DFT results

bare Ru(0001), tetrakis(dimethylamido)titanium adsorbed on a full inhibitor layer of bis(dimethylamino)dimethylsilane (bound by SiMe2(NMe2)2 → SiC6H17N2* + ½ H2; 1.9 per nm²), less one molecule per cell,, 1.57 nm² cell; r²SCAN+rVV10 (remark: it binds more strongly between the inhibitors); d_min(H_molecule–Ru_surface): 2.28 Å; vertical distance of the precursor's Ti above the undisturbed layer's highest heavy atom: 0.6 Å; Bader net charge of the adsorbate: -0.05 e
methylated amorphous SiO2 (a model of SiOCH), with 2.8 Si-CH3 and 1.4 OH per nm², carrying the product of O-H* + RuCpEt(CO)2 → O-RuEt(CO)2* + CpH, H2 adsorbed, 1.45 nm² cell; r²SCAN+rVV10 (remark: one patch of a glass that a learned potential made; the adsorbed molecule has a nearly broken bond; the slab may have a lower form); d_min(H_molecule–Ru_surface): 1.67 Å; relative lengthening of the adsorbate's most stretched H-H bond on adsorption: 24 %; Bader net charge of the adsorbate: 0.04 e